Computed values

Formula; Symmetry; System; Functional; Remark; Result; lab value
Cu3Sn; P63/mmc; -; vdW-DF-cx; doubtful: it includes the strain energy of another functional's geometry; formation enthalpy 0.02 eV/atom; Cu3Sn (orthorhombic Cu3Ti type, Pmmn): formation enthalpy -32.8 kJ/mol, or -0.085 eV/atom
Ge2NiPtTi2; #160; -; MACE-MPA-0 (machine-learned potential); -; "G_VRH 56.35 GPa; Young's modulus E in the Hill approximation 150.1 GPa; elastic stiffness c11 225.5 GPa; elastic stiffness c12 111.7 GPa; elastic stiffness c13 105.8 GPa; elastic stiffness c33 241.1 GPa"; -
α-cristobalite silica(001) slab; #92; 8.9 Å slab; LDA; doubtful: it includes the strain energy of another functional's geometry; E_surf 2.17 J m⁻²; SiO2 (amorphous): mean surface energy 0.27 J/m² (surface enthalpy)
t-hafnia(100) slab; -; 7.2 Å slab; GGA-PBEsol; -; conduction band minimum below the vacuum level 2.10 eV; HfO2 (phase not stated): electron affinity 2.5 eV
Pb3Sn(0001) slab; #194; 8.5 Å slab; r²SCAN; -; calculated band gap 0.00 eV; -
ordered W0.75Mo0.25Te2; #187; vanadium replacing W (site 2 of 2), 1 of 9 replaced; rev-vdW-DF2; -; "lattice constant a 3.542 Å; cell parameter along the c axis 28.03 Å; mean dopant-site bond length (CN = 6) 2.695 Å; relative change in volume per atom -0.307 %"; -
silicon; -; Sb_Si center, 1 of 32 replaced; GGA-PBEsol; -; "lattice constant a 5.461 Å; mean dopant-site bond length (CN = 4) 2.571 Å; relative change in volume per atom 1.418 %"; -
ordered W0.5Mo0.5Si2(100) slab; #65; 6.8 Å slab; MACE-MPA-0 (machine-learned potential); -; E_surf 2.07 J m⁻²; -